Task: estimate the derived from HSE06 and from an estimate of the branch point (r2SCAN) result for BiMgZnInO₆ (#146).
Answer: shifted branch-point energy relative to the conduction band minimum 0.93 eV